crystal & space group & experiment & functional & remark & ΔH$_f$ [eV atom⁻¹] \\
\hline
P$_2$Te$_5$ & Fdd2, No. 43 & - & PET-OMat-S (machine-learned potential) & - & 0.1 \\
CdZn$_3$SeTe$_3$ & Amm2, No. 38 & - & PET-MAD-S 1.6 (machine-learned potential) & - & -0.6 \\
Ta$_2$CO & P4/mmm, No. 123 & - & r2SCAN & - & -0.9 \\
GaSbOS$_2$ & P4/nmm, No. 129 & - & LDA & doubtful: it includes the strain energy of another functional's geometry & -0.7 \\
Ti4CAs2N & P-3m1 & - & HSE06 & doubtful: it includes the strain energy of another functional's geometry & -1.2 \\
TaWRu$_6$ & P4/mmm, No. 123 & - & BEEF-vdW & - & -0.1 \\
monoclinic Al4 Ga1 In1 P2 Sb4 & Cm, #8 & - & HSE06 & - & -0.3 \\
InGaNBi & Pm, No. 6 & - & PET-OMat-S (machine-learned potential) & - & 0.1 \\
Ba$_2$MgAs$_2$ & Cmc2$_1$, No. 36 & - & r2SCAN & - & -1.3 \\
orthorhombic IrSi & - & formation enthalpy = -133.89 kJ/mol & PBEsol & - & -0.7 \\
InGaAl4P6 & P3m1 & - & PBEsol+D3(BJ) & doubtful: it includes the strain energy of another functional's geometry & -0.4 \\
FeNi2MgN & P4/mmm & - & r2SCAN & - & -0.1 \\
CaY2Ag2Au & I4mm & - & LDA & doubtful: it includes the strain energy of another functional's geometry & -0.5 \\
K$_2$SnHfSe$_4$ & P2/m, No. 10 & - & r2SCAN & - & -1.3 \\
KLaO2 & P63/mmc & - & LDA & doubtful: it includes the strain energy of another functional's geometry & -3.0 \\
WPtAu & I4mm, No. 107 & - & MACE-MPA-0 (machine-learned potential) & - & 0.0 \\
In4Al2N5Sb & P3m1 & - & rev-vdW-DF2 & doubtful: it includes the strain energy of another functional's geometry & -0.2 \\
RbYIn$_2$I$_6$ & R3, No. 146 & - & PBEsol & - & -1.2 \\
SbAsS$_2$F$_2$ & Pmn2$_1$, No. 31 & - & r2SCAN+rVV10 & - & -1.1 \\
Ba4Pb2BiAsSb2 & Pm & - & HSE06 & - & -0.9 \\
BaSr$_3$Mg$_2$Sb$_4$ & Cm, No. 8 & - & MS1 & - & -1.0 \\
ScCuNiSn & F$\bar{4}$3m, No. 216 & - & r2SCAN & - & -0.5 \\
YLuSi$_2$O$_7$ & C2, No. 5 & - & LDA & - & -3.6 \\
TiCu$_2$Ga & Fm$\bar{3}$m, No. 225 & - & SCAN & - & -0.3 \\
In$_4$BAs$_5$ & Imm2, No. 44 & - & r2SCAN+SOC & doubtful: it includes the strain energy of another functional's geometry & -0.2 \\
CdHg$_2$Zn$_2$S$_5$ & R3m, No. 160 & - & r2SCAN & - & -0.6 \\
Pd$_3$In$_2$ & I4/mmm, No. 139 & - & RPA@r2SCAN & - & -0.6 \\
Y$_6$Sb$_3$Te$_2$Se & C2/m, No. 12 & - & r2SCAN & - & -1.6 \\
Co2Al3 & P-3m1 & - & LDA & - & -0.5 \\
MgPtCuIn & F$\bar{4}$3m, No. 216 & - & RPA@r2SCAN & - & -0.5 \\
LiHfRhSn & F$\bar{4}$3m, No. 216 & - & RPA@r2SCAN & - & -0.8 \\
Cs$_2$CaMnBr$_6$ & P$\bar{3}$m1, No. 164 & - & r2SCAN+rVV10 & - & -2.1 \\